Simulation summary

| compound | symmetry | system | theory | result |
|---|---|---|---|---|
| BaCu₂Al | R-3m | - | DFT-PBEsol | resistivity times mean free path, ρλ (in the basal plane) 10.85 10⁻¹⁶ Ω m²; resistivity times mean free path, ρλ (along c) 32.08 10⁻¹⁶ Ω m² |
| PtAgCu | I4mm | on the lattice of AuAgCu | DFT-PBEsol | resistivity times mean free path, ρλ (in the basal plane) 7.933 10⁻¹⁶ Ω m²; resistivity times mean free path, ρλ (along c) 12.71 10⁻¹⁶ Ω m² |
| TaNbV₂C₂ | P3m1 | - | DFT-PBEsol | resistivity times mean free path, ρλ (in the basal plane) 26.71 10⁻¹⁶ Ω m²; resistivity times mean free path, ρλ (along c) 26.25 10⁻¹⁶ Ω m²; Poisson's ratio (Hill average) 0.332; longitudinal speed of sound in a polycrystal 6.310 km/s; transverse speed of sound in a polycrystal 3.164 km/s; elastic Debye temperature 458.9 K |
| ZrAuAl | P-6m2 | - | GAM | resistivity times mean free path, ρλ (in the basal plane) 19.11 10⁻¹⁶ Ω m²; resistivity times mean free path, ρλ (along c) 9.231 10⁻¹⁶ Ω m² |
| HfTaCd | P4/nmm | - | DFT-PBEsol | resistivity times mean free path, ρλ (in the basal plane) 11.10 10⁻¹⁶ Ω m²; resistivity times mean free path, ρλ (along c) 30.98 10⁻¹⁶ Ω m²; Poisson's ratio (Hill average) 0.332; longitudinal speed of sound in a polycrystal 3.584 km/s; transverse speed of sound in a polycrystal 1.798 km/s; elastic Debye temperature 222.2 K |
| VCuAl | P4/nmm | - | DFT-PBEsol | resistivity times mean free path, ρλ (in the basal plane) 8.079 10⁻¹⁶ Ω m²; resistivity times mean free path, ρλ (along c) 52.34 10⁻¹⁶ Ω m²; Poisson's ratio (Hill average) 0.274; longitudinal speed of sound in a polycrystal 6.580 km/s; transverse speed of sound in a polycrystal 3.669 km/s; elastic Debye temperature 516.4 K |
| ZnNiP | P4/nmm | - | DFT-PBEsol | resistivity times mean free path, ρλ (in the basal plane) 9.821 10⁻¹⁶ Ω m²; resistivity times mean free path, ρλ (along c) 14.97 10⁻¹⁶ Ω m²; Poisson's ratio (Hill average) 0.318; longitudinal speed of sound in a polycrystal 5.757 km/s; transverse speed of sound in a polycrystal 2.973 km/s; elastic Debye temperature 423.4 K |
| BaRhAu₂ | R-3m | on the lattice of BaRhCu2 | DFT-PBEsol | resistivity times mean free path, ρλ (in the basal plane) 10.51 10⁻¹⁶ Ω m²; resistivity times mean free path, ρλ (along c) 28.41 10⁻¹⁶ Ω m² |
| Ba2CuAl | R3m | - | DFT (r2SCAN) | resistivity times mean free path, ρλ (in the basal plane) 35.70 10⁻¹⁶ Ω m²; resistivity times mean free path, ρλ (along c) 81.36 10⁻¹⁶ Ω m² |
| AgGa₃ | P4/mmm | - | DFT-PBEsol | resistivity times mean free path, ρλ (in the basal plane) 6.568 10⁻¹⁶ Ω m²; resistivity times mean free path, ρλ (along c) 11.24 10⁻¹⁶ Ω m²; Poisson's ratio (Hill average) 0.425; longitudinal speed of sound in a polycrystal 3.363 km/s; transverse speed of sound in a polycrystal 1.216 km/s; elastic Debye temperature 159.6 K |
| LaScS₂ | R-3m | - | DFT (r2SCAN) | resistivity times mean free path, ρλ (in the basal plane) 13.88 10⁻¹⁶ Ω m²; resistivity times mean free path, ρλ (along c) 11.72 10⁻¹⁶ Ω m² |
| BaSrCuGa | R3m | - | DFT-PBEsol | resistivity times mean free path, ρλ (in the basal plane) 33.21 10⁻¹⁶ Ω m²; Poisson's ratio (Hill average) 0.317; longitudinal speed of sound in a polycrystal 2.466 km/s; transverse speed of sound in a polycrystal 1.276 km/s; elastic Debye temperature 131.3 K |